Q: What does PBEsol+U+D3(BJ) give for a (11-20) film of GdPtP (about 10 Å thick, with La for the outermost Gd)?
A: The workfunction is 3.55 eV.